Calculated properties

## MgZn₇Se₈ in #216, Ge_Zn, ordered alloy, Wyckoff position 4b, coordinated by 4 Se at an average distance of 2.47 Å
HSE06 results
remark: the host's gap may be too narrow
(2+/+) level relative to the valence band maximum: 1.08 eV
(2+/+) level's depth below the conduction band minimum: 1.42 eV
(+/0) level relative to the valence band maximum: 1.34 eV
(+/0) level's depth below the conduction band minimum: 1.16 eV

## SiO₂ on Si₀.₇₅Ge₀.₂₅(001) strained to the silicon lattice, Si dangling bond (backed by two Si and one Ge, a model of the Pb1 centre) with added O near the interface, in the Si₀.₇₅Ge₀.₂₅, 1.0 Å away from interface 1
HISS results
remark: one site in one model; shallow levels aren't counted; a lower structure may be missing; the passivant also bonds to other atoms; its rebonding leaves an atom further out short of a bond; its depth differs with its charge
q(E_F = E_VBM), Si₀.₇₅Ge₀.₂₅: 1 e
thermodynamically stable charge state at E_F = E_CBM in Si₀.₇₅Ge₀.₂₅: -1 e

## the transition state of the gas-phase protolysis Ti(CH3CH(CH3)O)4 + HI → Ti(CH3CH(CH3)O)3I + CH3CH(CH3)OH, singlet path
ωB97X-D3(BJ) results
magnitude of ν_imag: 77 cm⁻¹
sum of Hirshfeld atomic charges Σq over the fragment from reactant 1: 0.11 e

## TiTaN₂ in #141, Sn_Ti, chemically ordered alloy
r2SCAN results
remark: not checked against measurements
solution energy of Sn relative to bulk Sn and bulk Ti: 6.56 eV

## fluorine loss from adsorbed SiCl₃F (SiCl₃F* → SiCl₃* + F*) on the Si/Ti-terminated C54-TiSi₂(131) slab with bulk axes a < b < c
RPBE//rev-vdW-DF2 results
remark: not checked against measurements
energy of reaction with all species adsorbed separately: -1.89 eV

## clean W(110), band of the bend of CH bonded to two C and two W (mixed with the bend of CH bonded to two C and W; the highest in wavenumber of 5 such; 2 modes per cell) at the reacting site after the step RuCp2 → Ru(C5H5)* + C5H5*, simulation cell of 1.1 nm²
r²SCAN+rVV10 results
remark: such values missed their lab check in r2SCAN+rVV10; the product may have lower forms
intensity-weighted band centre (harmonic): 1300 cm⁻¹
ν̃_harm with H replaced by ²H: 1138 cm⁻¹

## gas-phase proton-transfer reaction SiF₃NH₂ + NH₃ → SiF₂(NH₂)₂ + HF
ωB97X-D3(BJ) results
entropy change from separated reactants to the transition state on the singlet potential energy surface at 298 K and 1 bar: -167.1 J/(mol K)
ΔZPVE from the separated reactants to the singlet TS: 3.7 kJ mol⁻¹

## Cu in #225, Co-Ti complex formed by replacing two Cu atoms with one Co and one Ti, 3.60 Å pair in a 108-site cell, parent sites 3.57 Å apart, 4 host atoms common to both first shells
PBEsol on rescaled r²SCAN geometries results
remark: the same calculation in r2SCAN missed its lab check on indium's pairs in Cu and Ag
pair binding energy (positive when binding is favorable): 0.051 eV

## α-cristobalite SiO2(101) with 4.9 single silanols per nm², N atom (in C6H16HfN2O; bonded to 2 C and Hf; N-C 1.45 Å, N-Hf 2.05 Å) of the adsorbed product of the step O-Hf(NEtMe)3* + O → O-HfO(NEtMe)2* + NEtMe (earlier: Hf(NEtMe)4 binds at O-H and loses NEtMe as HNEtMe), coverage 0.61 per nm²
r²SCAN+rVV10 results
remark: the product may have lower forms
height relative to the topmost heavy atom of the surface before adsorption: 2.7 Å

## gallium zinc oxide (amorphous, 1 Ga per 2 Zn), O atom (bonded to 3 Zn; 3.16 Å from the defect) at an O vacancy (charge 0; the missing O was bonded to 1 Ga and 3 Zn; nearest metals Zn at 1.5 Å, Ga at 1.7 Å, Zn at 2.2 Å, Zn at 2.2 Å and Zn at 3.3 Å)
HSE06 on r²SCAN geometries results
remark: such values missed their lab check; a learned potential made the glass
¹⁷O quadrupolar coupling constant C_Q: 5.33 MHz

## Ir in #225, substitutional-interstitial Cu-N pair (Cu on the Ir site), 108-atom host supercell
PBEsol on rescaled r²SCAN geometries results
remark: not checked against measurements
E_b of the most stable configuration found (E_b > 0 for attraction): 0.281 eV

## the aqueous cleavage of the Si-O bond of Si(OSiH3)3-OSiH3 (a cluster model of SiO2) by H2F3⁻, 3 further explicit waters, etchant at 1 mol/L, associative path
r²SCAN-D4/SMD//B3LYP-D4 results
remark: this method missed its lab check
G_rel of the reactant complex (RC) at 25 °C, with the infinitely separated reactants set to zero: 27.6 kJ mol⁻¹
G_rel of the 1st TS (forming Si–F bond, 25 °C, zero at separated reactants): 43.8 kJ mol⁻¹
Gibbs free energy of the first intermediate (adduct) relative to the separated reactants at 25 °C: 28.1 kJ mol⁻¹
Gibbs free energy of the second transition state (H transfer) relative to the separated reactants at 25 °C: 42.7 kJ mol⁻¹
ΔG of the second intermediate vs. separated reactants (adduct, 25 °C): 41.0 kJ mol⁻¹
Gibbs free energy of TS3 (Si-O bond cleavage) relative to the separated reactants at 25 °C: 51.7 kJ mol⁻¹

## amorphous In-Zn oxide (In:Zn = 1:2), O atom (bonded to 1 In and 3 Zn at 1.94 to 2.24 Å), defect-free, quenched sample 6
r²SCAN with semicore states results
remark: such values missed their lab check; a learned potential made the glass
¹⁷O quadrupolar coupling constant C_Q: 3.80 MHz

## nitrided SiO₂ on (001) silicon, Si atom (bonded to 3 O at 1.61 to 1.62 Å and 1 N at 1.73 Å; 2.1 Å from the defect's centre; 1.7 Å into the amorphous SiO2 from the interface) at an N dangling bond (backed by two Si) with added F (charge 0; 2.1 Å into the amorphous SiO2 from the interface) in a stack
PBEsol ΔSCF on HSE06 geometries results
remark: atoms' shifts narrowly missed their lab check; one small model of the interface; the frozen core made Si's shifts 12% too large in test molecules; includes this model's interface dipole
silicon 2p core-electron binding energy relative to its average inside the Si with the defect absent: 3.26 eV
initial-state term of the Si 2p XPS chemical shift, measured from the mean peak position within the Si layer of the defect-free model: 1.47 eV
Si 2p final-state shift, referenced to the mean peak position in the interior of the pristine Si: 1.79 eV

## W₂C in #162, Oᵢ, lowest-energy site, O coordinated by 4 W and 3 C, O from H₂O with H₂ as by-product
PBEsol on rescaled r²SCAN geometries results
remark: not checked against measurements
dissolution energy neglecting zero-point vibrations: 2.33 eV
impurity solution energy after r2SCAN zero-point correction: 2.13 eV

## Ge(100)-(2×1), with one OH and one H on each dimer, and every OH on the same side of the row, O atom (in O2; bonded to O, and to Ge of the surface; one of 2 alike) of reacted O3 (split into O (on Ge) and O2 (on Ge)), coverage 0.78 per nm²
r²SCAN+rVV10 results
remark: other products may be lower
oxygen–oxygen bond length: 1.48 Å
distance from adsorbate O to the bonded surface Ge atom: 1.81 Å
height relative to the topmost heavy atom of the surface before adsorption: -0.2 Å

## Zr(NEtMe)4 adsorbed on hydroxylated rutile SnO2(110), with 4.7 terminal OH and 4.7 bridging OH per nm², coverage 0.58 per nm², reacted: ZrC12H33N4 (with H from the surface, on O)
r²SCAN+rVV10 results
remark: not checked against measurements; depends on the slab's thickness; other products may be lower
reactive adsorption energy E_ads vs. gas-phase adsorbate (more negative = stronger binding): -2.29 eV

## PbSnSeTe in SnS-type monolayer form, Sn and Se up, Pb and Te down, undistorted form, cell fixed to the polar phase
r²SCAN+rVV10 results
remark: not checked against measurements
E − E_polar: 125.39 meV per 4-atom cell

## gaseous ZnCl(OAc), name: (acetato)chlorozinc
binary-encounter-Bethe (BEB) theory on G0W0 levels//ωB97X-D3(BJ) results
remark: not checked against measurements
total electron-impact ionization cross section at 12 eV: 0.115 Å²
total electron-impact ionization cross section at 15 eV: 1.27 Å²
total electron-impact ionization cross section at 20 eV: 3.79 Å²
total electron-impact ionization cross section at 30 eV: 7.82 Å²
total electron-impact ionization cross section at 50 eV: 11.7 Å²
total electron-impact ionization cross section at 70 eV: 12.9 Å²

## V_N near the interfaces of Si₃N₄ on polar-terminated Al₀.₂₅Ga₀.₇₅N, d = 3.9 Å from interface 1 on the Al₀.₂₅Ga₀.₇₅N side, metal-polar Al₀.₂₅Ga₀.₇₅N (0001) contacting Si₃N₄, 4×Ga coordination
HSE06 results
remark: one site in one model; a metastable level; this method missed its lab check
thermodynamic transition level ε(+2/+1) relative to the valence band maximum of amorphous Si₃N₄: -0.21 eV
E_c − E(+2/+1), amorphous Si₃N₄: 4.65 eV

## indium gallium oxide (amorphous, 1 In per 5 Ga), O atom (bonded to 3 Ga at 1.87 to 2.05 Å), pristine, quenched model 8
r²SCAN with semicore states results
remark: such values missed their lab check; a learned potential made the glass
¹⁷O quadrupolar coupling constant C_Q: 4.78 MHz

## F-decorated V_O near the interface between the (001) face of monoclinic HfO₂ and amorphous SiO₂, interface 1, 1.5 Å deep in the monoclinic HfO₂
TASK results
remark: one site in one model; a metastable level in HSE06; the same calculation in HSE06 missed its lab check
Fermi level above the monoclinic HfO₂ VBM at which charge states +1 and 0 have equal formation energy: 4.85 eV
Fermi level above the monoclinic HfO₂ VBM at which charge states 0 and -1 have equal formation energy: 4.52 eV

## amorphous In-Ga-Zn oxide (In:Ga:Zn = 2:3:1), In atom (bonded to 5 O; 3.10 Å from the defect) at an O vacancy holding two H (charge 0; as two H on metals; the missing O was bonded to 1 In and 2 Ga; nearest metals In at 1.9 Å, Ga at 2.0 Å, Ga at 2.5 Å, Ga at 3.2 Å and Ga at 3.6 Å)
r2SCAN results
remark: such values missed their lab check, which had only other elements; a learned potential made the glass; includes a lasting rearrangement of the glass
C_Q (e²qQ/h) of ¹¹⁵In: 176 MHz
quadrupole asymmetry parameter η: 0.82

## β-Ga₂O₃ in #12, nearest-neighbor S_O–V_Ga pair, on an Ga site with 4 O neighbours (mean 1.84 Å) and an O site with 4 Ga neighbours (mean 2.01 Å), total moment 1 μB at q = +2 and 0 μB at q = +1, metastable geometry at q = +2 and +1
r2SCAN results
remark: it has rearranged away from the named sites; one charge is never the lowest (negative U); the same atoms are lower as another defect; this method missed its lab check
(2+/+) level relative to the valence band maximum: 0.85 eV
(2+/+) level's depth below the conduction band minimum: 2.17 eV